First-principles data

bare Mo(110), surface Mo atom (bonded to 10 Mo, and to Cl of the adsorbate; level with the adsorbate-free surface's top heavy atom; one of 2 alike) beside intact adsorbed AlCl3, coverage 0.89 per nm²
functional: RPBE ΔSCF on r2SCAN+rVV10 geometries
remark: its lab check passed, but had no case like this; at best metastable, as a reacted form is lower
binding energy of the Mo 3d5/2 photoemission line (zero at the Fermi level, calibrated using one measured line): 227.74 eV
molybdenum 3d5/2 core-electron binding energy shift (ΔCEBE) from the same level in the substrate: -0.16 eV